DFT results

Formula, Space group, Theory, Electronic density of states near the Fermi level (within about 0.4 eV) [states/eV per atom]
Sc3TiPt2, P4/mmm, r²SCAN, 0.874